First-principles data

PBEsol run on aluminum carbide Al2C (#194) (remark: without LO-TO splitting) finished: top zone-centre optical mode = 655 1/cm
r2SCAN run on Ti-Mn-Al-Tl compound Ti6Mn3Al2Tl (#65), at the lattice parameters of Ti6Mn3TlIn2 (remark: without LO-TO splitting) finished: top zone-centre optical mode = 306 1/cm